{"formula": "monoclinic CsSnCl3", "sg": "P21/c", "xc": "r2SCAN+rVV10", "C46 [GPa]": 0.0}